| crystal | symmetry | case | theory | calculated band gap [eV] | measured |
|---|---|---|---|---|---|
| Ba2SrZr3O9 | No. 164 | - | PW91 | 3.21 | - |
| NbTaP2 | P-6m2 | -3% uniaxial strain along [1-100], other dimensions held | optB88-vdW | 0.00 | - |
| NaAuO2 (sodium aurate) | No. 12 | - | PBE+U | 0.96 | - |
| anatase (titania) | - | - | HSEsol | 3.60 | band gap 3.3 eV (anatase, approximate value) |